AgNCO [#6] by SevenNet-l3i5 (machine-learned potential) (remark: doubtful: it includes the strain energy of another functional's geometry) → energy relative to the Cmcm order 64.25 meV/atom